First-principles data

Calculations on the (11-20) facet of V2CGe (P63/mmc, hexagonal) (4.5 Å thick) with HSEsol yield a calculated energy gap of 0.00 eV. Experiment gives bulk V2CGe (MAX phase, P63/mmc) a band gap of 0 eV (a metal, no gap).
With LDA, we obtain for Al5InSb6 (P31m) (remark: doubtful: it includes the strain energy of another functional's geometry) a mixing energy relative to InSb and AlSb in the P63mc structure of 0.702 meV/atom.
With HISS, we obtain for a neutral Mg-on-Y antisite in MgYSc2O (P4/mmm) (30-atom cell) an average DOS within approximately ±0.4 eV of the Fermi level of 0.536 states/eV per atom.
Calculations on a sheet of Ga2SeS (Pmn21) (1 layer) with rVV10 yield a conduction band minimum below the vacuum level of 4.25 eV.
With r²SCAN, we obtain for the (100) facet of CaBe2N2 (I4/mcm, tetragonal) (5.5 Å thick) a surface energy per unit area of 2.38 J/m².
Calculations on the (110) facet of RhPt3 (P4/mmm, tetragonal) (7.8 Å thick) with GGA-PBEsol yield a surface energy per unit area of 2.34 J/m².
Calculations on CaCu2Zn3 (P6/mmm, hexagonal) with r²SCAN yield an average DOS within approximately ±0.4 eV of the Fermi level of 0.417 states/eV per atom.
Calculations on a neutral Mn vacancy in CoMnO3 (R-3) (40-atom cell) with r²SCAN yield a total magnetization of the cell of 7 μ_B and a highest spin moment of any atom of 2.788 μ_B.
Calculations on the (100) facet of NaLiSeO4 (I-4, tetragonal) (10.5 Å thick) with HSE06 yield a calculated E_g (direct) of 5.920 eV.
With r²SCAN, we obtain for Ca_Mg (next to 2 Ag, 8 Mg and 2 Y) in Mg4YAg (Pmma, orthorhombic) (substitution level 1/16) a unit cell dimension a of 8.860 angstrom, a cell length b of 4.145 angstrom, a c of 7.809 angstrom, an average nearest-neighbor distance at the 12-coordinate dopant site of 3.266 angstrom and a per-atom volume change ΔV/V_0 of 2.915 %.
Calculations on the (10-10) facet of Y3IrAu2In3 (P-62m, hexagonal) (19.8 Å thick) with r²SCAN yield an average DOS within approximately ±0.2 eV of the Fermi level of 0.693 states/eV per atom.
Calculations on Au_Pb in CsPbCl2Br (Cmmm, orthorhombic) (substitution level 1/6) with r2SCAN+rVV10 (remark: doubtful) yield an energy of substitution of 3.23 eV.